## orthorhombic SrCa2Te3 (0 1 0) surface in Immm, 16.1 Å slab
r2SCAN+D3(BJ)-ATM results
surface energy per unit area: 0.43 J m⁻²